1. SrCuHg2F8 (space group P-1): r2SCAN effective mass of electrons at an angle of 22° to [1−10] 0.49 m_0, effective mass of electrons at an angle of 8° to [111] 0.76 m_0, effective mass of electrons at an angle of 5° to [11−1] 0.99 m_0
2. C$_{10}$H$_{30}$N$_{4}$NiO$_{6}$ (space group P-1): r²SCAN+rVV10 effective mass of electrons at an angle of 9° to [10−1] 18 m_0
3. LiBa$_{2}$Ge$_{3}$ (space group Fddd): r2SCAN electron effective mass m$_{e}$* along the b direction 1.1 m_0, electron m* (∥ a) 2.0 m_0, electron effective mass along the c axis 2.9 m_0
4. SnO$_{2}$ (space group Pbcn): r2SCAN electron effective mass along the c axis 0.21 m_0, electron effective mass m$_{e}$* along the b direction 0.22 m_0, electron m* (∥ a) 0.24 m_0 [experiment: SnO2 (P42/mnm): electron mass = 0.3 m_e (in the basal plane, directional mass); SnO2 (rutile, P42/mnm): electron mass = 0.234 m_e (single crystal, 7e+15 carriers per cm³, along c)]
5. Cs$_{5}$SbO (space group Immm): r²SCAN+rVV10 electron effective mass along the c axis 0.25 m_0, electron effective mass m$_{e}$* along the b direction 0.27 m_0, electron m* (∥ a) 0.27 m_0
6. La(CO$_{3}$)F (space group P-62m): r2SCAN ab-plane effective electron mass 22 m_0, electron effective mass along the c axis 32 m_0
7. LiCeO2 (space group P21/c): r²SCAN+U effective mass of conduction electrons along a direction inclined 14° to the reciprocal lattice vector a* 1.5 m_0, electron mass 14° off the c-axis 4.5 m_0, electron effective mass m$_{e}$* along the b direction 10 m_0
8. C13H12AlCl3N2 (space group No. 2): r²SCAN+rVV10 electron effective mass m* along a direction tilted 11° from the reciprocal axis b* 2.5 m_0, effective mass of electrons at an angle of 19° to the crystallographic a axis 7.2 m_0, effective mass of electrons at an angle of 10° to [101] 22 m_0
9. HgAl$_{4}$O$_{7}$ (space group C2/c): r2SCAN electron effective mass at 18° from the normal to the ab plane 0.45 m_0, electron effective mass m$_{e}$* along the b direction 0.50 m_0, effective mass of electrons at an angle of 18° to the crystallographic a axis 0.56 m_0
10. AgAs2 (space group P21/c): r2SCAN effective mass of conduction electrons along a direction inclined 12° to the reciprocal lattice vector a* 0.21 m_0, electron mass 12° off the c-axis 0.25 m_0, electron effective mass m$_{e}$* along the b direction 0.28 m_0
11. K$_{2}$ZrTe$_{3}$ (space group P2$_{1}$/c): r²SCAN+rVV10 electron effective mass along the c axis 0.17 m_0, electron effective mass m$_{e}$* along the b direction 1.5 m_0, effective electron mass along a* 14 m_0
12. Ag$_{2}$CuCdCl$_{6}$ (space group P1): r2SCAN effective mass of electrons at an angle of 14° to the crystallographic a axis 4.3 m_0, effective mass of electrons at an angle of 17° to [1−11] 37 m_0
13. CsKMnBr$_{4}$ (space group P2$_{1}$/m): r²SCAN+U+rVV10 electron effective mass m$_{e}$* along the b direction 0.42 m_0, effective mass of electrons at an angle of 22° to [101] 0.46 m_0, electron effective mass along [10−1] 0.56 m_0
14. BaSbO$_{3}$ (space group R-3): r2SCAN ab-plane effective electron mass 0.29 m_0, electron effective mass along the c axis 0.32 m_0
15. Nb2TeO8 (space group C2/m): r2SCAN effective mass of electrons at an angle of 2° to [101] 0.50 m_0, electron effective mass m$_{e}$* along the b direction 0.78 m_0, effective mass of electrons at an angle of 23° to [10−1] 1.6 m_0
16. C$_{12}$H$_{8}$N$_{4}$NiO$_{2}$ (space group P2$_{1}$/c): r²SCAN+rVV10 electron effective mass m$_{e}$* along the b direction 2.8 m_0, electron effective mass at 2° from the normal to the ab plane 3.4 m_0, effective mass of electrons at an angle of 2° to the crystallographic a axis 31 m_0
17. SrCrO$_{3}$ (space group P2$_{1}$/m): r²SCAN+U effective mass of electrons at an angle of 5° to [101] 20 m_0, electron effective mass m$_{e}$* along the b direction 34 m_0
18. Zr$_{2}$RuPdBi$_{2}$ (space group I-42d): r2SCAN ab-plane effective electron mass 0.68 m_0, electron effective mass along the c axis 1.2 m_0
19. NaYS$_{2}$ (space group R-3m): r2SCAN ab-plane effective electron mass 0.52 m_0, electron effective mass along the c axis 0.74 m_0
20. (C$_{4}$H$_{6}$O$_{2}$N$_{2}$)(C$_{2}$H$_{2}$O$_{4}$)·2H$_{2}$O (space group P-1): r²SCAN+rVV10 effective mass of electrons at an angle of 6° to [11−1] 8.6 m_0, effective mass of electrons at an angle of 24° to [1−1−1] 19 m_0, effective mass of electrons at an angle of 17° to [1−11] 39 m_0
21. K$_{2}$HgCl$_{4}$·H$_{2}$O (space group Pbam): r2SCAN electron effective mass m$_{e}$* along the b direction 0.59 m_0, electron effective mass along the c axis 0.65 m_0, electron m* (∥ a) 0.87 m_0
22. NaAcTi$_{2}$O$_{6}$ (space group Imm2): r2SCAN electron effective mass m$_{e}$* along the b direction 0.58 m_0, electron m* (∥ a) 1.1 m_0, electron effective mass along the c axis 1.1 m_0
23. PtGe$_{2}$Te$_{2}$Se$_{2}$ (space group C2/m): r²SCAN+rVV10 electron effective mass along [10−1] 0.071 m_0, electron effective mass m$_{e}$* along the b direction 0.15 m_0, effective mass of electrons at an angle of 14° to [101] 0.23 m_0
24. Ag$_{2}$BiAsS$_{4}$ (space group Imma): r2SCAN electron effective mass m$_{e}$* along the b direction 0.25 m_0, electron effective mass along the c axis 0.28 m_0, electron m* (∥ a) 0.35 m_0